First-principles data

LDA predicts that rhombohedral CdMgS6Zn4 (R3m, rhombohedral) has an a-axis lattice constant of 3.827 angstrom, a length of lattice vector c of 56.84 angstrom, a theoretical density of 4.082 g/cm3 and a mean nearest-neighbour distance of 2.320 angstrom. PBE predicts that tetragonal AlC2GaMn6 (P4/mmm, tetragonal) (in the unit cell of Mn6InGaC2) has a D(E) averaged from about 0.2 eV below to about 0.2 eV above EF of 0.735 states/eV per atom, a spin polarization near the Fermi level of -39.11 % and a largest atomic spin magnetic moment of 2.574 μB. r2SCAN gives orthorhombic ordered In0.75Ga0.25P (Pmm2, orthorhombic) (biaxially strained by +3% in the (001) plane) an electron band mass of 0.08 m_e. PBE predicts that tetragonal NiPdRuSi6 (I4mm, tetragonal) has a D(E) averaged from about 0.2 eV below to about 0.2 eV above EF of 0.299 states/eV per atom. PET-MAD-S 1.6 (machine-learned potential) predicts that tetragonal Br2FRb (P4/mmm, tetragonal) (remark: without LO-TO splitting) has an ω_max(Γ) of 288 cm⁻¹. SCAN gives monoclinic ordered Sc0.75In0.25N (P2_1/m, monoclinic) a calculated smallest valence-to-conduction band gap at the same k-point of 1.298 eV. PBEsol gives orthorhombic O4SiZr (Cmmm, orthorhombic) a calculated energy gap of 1.39 eV. As measured, O4SiZr (amorphous) has a band gap of 6.0 eV. r2SCAN predicts that orthorhombic CeO6Th2 (Immm, orthorhombic) (uniaxially strained by +1.6% along [001]) has a calculated smallest valence-to-conduction band gap at the same k-point of 2.128 eV.